GeBi2Te4 in R-3m, Ca substituting for Bi, 1 in 8 by r2SCAN → computed largest spacing between adjacent energy levels near the Fermi level 0.966 eV, computed energy gap between occupied and unoccupied states 0.000 eV; vs experimental value: undoped GeBi2Te4 (R-3m): band gap = 0.2 eV (0 K)
S6Se2Sn3Ti in C2, neutral S vacancy (VS) (site 1 of 3), 24 atoms per supercell by r2SCAN → computed largest spacing between adjacent energy levels near the Fermi level 0.302 eV, computed energy gap between occupied and unoccupied states 0.302 eV